Computed values

## Ti5WO13 (C2)
HSE06 results
net magnetic moment μ: 0.0 μ_B/atom

## magnesium bromide (P42/mnm)
HSE06 results
net magnetic moment μ: 0.0 μ_B/atom

## Er2Ni2Si3 (Cmcm)
r2SCAN results
remark: 4f moments left out
net magnetic moment μ: 0.0 μ_B/atom

## Pb2Sb2O7 (P3121)
r2SCAN results
net magnetic moment μ: 0.0 μ_B/atom

## Th2CoB10 (Pbam)
r2SCAN results
net magnetic moment μ: 0.0 μ_B/atom

## Ga2Se5 (I4/m)
HSE06+D3 results
net magnetic moment μ: 0.0 μ_B/atom

## ScTi2Co2Sb3 (Pmn21)
r2SCAN+rVV10 results
net magnetic moment μ: 0.0 μ_B/atom

## Ba3BiN4 (Immm)
r2SCAN results
net magnetic moment μ: 0.0 μ_B/atom

## SrHfTi2O7 (I-4m2)
r2SCAN results
net magnetic moment μ: 0.0 μ_B/atom

## MgSi12C12 (P-6m2)
r2SCAN results
net magnetic moment μ: 0.0 μ_B/atom

## CoGaTe3 (P-3m1)
r2SCAN+rVV10 results
net magnetic moment μ: 0.0 μ_B/atom

## Nb2FeCo3Sb3 (Imm2)
r2SCAN results
net magnetic moment μ: 0.0 μ_B/atom

## zinc-blende beryllium polonide
r2SCAN results
net magnetic moment μ: 0.0 μ_B/atom

## LiRuO3 (R3c)
r2SCAN results
net magnetic moment μ: 0.0 μ_B/atom

## Ti3O4F (Immm)
r2SCAN results
remark: the magnetic order is undecided
net magnetic moment μ: 0.1 μ_B/atom

## Na3Se4 (P1)
r2SCAN+rVV10 results
net magnetic moment μ: 0.0 μ_B/atom

## Ga13O6Se9 (C2)
r2SCAN results
net magnetic moment μ: 0.0 μ_B/atom

## KPb2MgZnV3O12 (I41/a)
r2SCAN+U results
net magnetic moment μ: 0.0 μ_B/atom

## Mg2ZnN2 (I4/mmm)
PBEsol results
net magnetic moment μ: 0.0 μ_B/atom

## BaCeN2 (Cm)
r2SCAN results
net magnetic moment μ: 0.0 μ_B/atom

## Tl3AsS4 (I-43m)
r2SCAN+rVV10 results
net magnetic moment μ: 0.0 μ_B/atom

## HfTiN (Cmmm)
r2SCAN results
net magnetic moment μ: 0.0 μ_B/atom

## DyYNi3P3O (P4/nmm)
r2SCAN results
remark: 4f moments left out
net magnetic moment μ: 0.0 μ_B/atom

## PbPtS (P213)
r2SCAN+rVV10 results
net magnetic moment μ: 0.0 μ_B/atom